Calculated properties

La2Zn5In3 (P-4m2) was studied in SOGGA, where its volume equals 21 Å^3/atom.

Within BEEF-vdW, TiAl6 (C2/m) is found to have a volume of 16 Å^3/atom.

Within r²SCAN, Ba4PbSeI2 (P2/m) (-3% biaxial strain in the (001) plane) is found to have a volume of 43 Å^3/atom.

Within optPBE-vdW, RbCdInCl6 (P312) is found to have a volume of 31 Å^3/atom.